With r2SCAN+U+rVV10, we obtain for the (100) surface plane of orthorhombic CaVO3 in Pnma, no. 62 a surface energy per unit area of 1.3 J/m2.

With r2SCAN+rVV10, we obtain for PbNbSe2 in P6_3/mmc, no. 194 a total magnetic moment per atom of 0.0 μB per atom.

Calculations on the (310) surface plane of Ta2Ga in I4/mcm, no. 140 with r²SCAN yield a work function of 4.0 eV.

With r2SCANh, we obtain for Ag16GeSi7S24 in P1 a ΔHf of -0.5 eV/atom.

With r2SCAN+rVV10, we obtain for AgMgF3 in Pnma, no. 62 an atomic volume of 12 Å3/atom.

Calculations on FeGa2O4 in Imma, no. 74 with r2SCAN+U yield a maximum on-site magnetic moment of 3.44 μB, a magnetization of 0.00 T and a FM stabilisation energy against the most favourable competing order of -22 meV per magnetic atom.

Calculations on the (231) surface plane of Al4Si in I4/m, no. 87 with r²SCAN yield a work function of 4.2 eV.

Calculations on the (100) surface plane of BaSnSb2 in I4/mcm, no. 140 with learned potential, on a structure that it relaxed and DFT didn't yield a ML-potential ΔE_ads(OH) on the ML-relaxed, not DFT-relaxed, structure of -0.59 eV.

Calculations on an interstitial iron atom in B-Nb2O5 in C2/c, no. 15 with the study of a defect (r2SCAN, against HSE06's band edges) yield a defect formation energy (DFE) with EF at the center of the band gap, under defect-favoring growth conditions of -2.66 eV and an energy to form the interstitial from its elemental reservoir at a mid-gap Fermi level of -2.66 eV.

Calculations on oxygen-site chlorine in V2O5 in Pnma, no. 62 with the study of a defect in HSE06 (with r2SCAN+rVV10's lattice and size correction) yield a donor level below the CBM (HSE06) of 1.43 eV and a HSE06 energy separation between the deepest defect level and the nearest band edge of 1.43 eV.

With HSE, we obtain for Ca3GeSi2O9 in C2/c, no. 15 a calculated direct band gap of 6.02 eV.

With r²SCAN, we obtain for Zn2GeO4 in Pnma, no. 62 a modulus of rigidity of 32 GPa and an elastic modulus (E) of 83 GPa.

Calculations on In2BiAs in I-42d, no. 122 with r2SCAN+rVV10 yield an elongation of the equilibrium morphology of 1, a flatness of the Wulff construction of 1, an area fraction of the dominant facet family in the Wulff shape of 60 %, a weighted surface energy γ̄ (Wulff shape) of 0.54 J/m2, a formation energy of a 5 nm nanoparticle of -0.037 eV/atom and an equilibrium morphology sphericity of 0.92.

With r²SCAN, we obtain for CeScSb in I4/mmm, no. 139 a calculated energy band gap of 0.0 eV.

Calculations on Os3Te8 in R-3, no. 148 with r2SCAN+rVV10 yield a calculated energy band gap of 0.0 eV.

Calculations on Pd on Sn's site in α-PbO2-type SnO2 in Pbcn with r2SCAN, against HSE06's band edges yield a donor ionization energy ΔED from the conduction band edge of 2.03 eV and an ionisation energy of the defect's deepest level with respect to the closer band edge of 1.10 eV.